Q: What does r2SCAN give for C on O's site in monoclinic HfO2 in P21/c (on the O site with 3 Hf neighbours at a mean 2.08 Å, net spin 0 μB at charge +4 and 1 μB at charge +3, in a metastable form at charge +3) (remark: it has rearranged away from the named sites; such values missed their lab check)?
A: The emission FWHM at 0 K for electron capture in charge state +4 is 0.48 eV.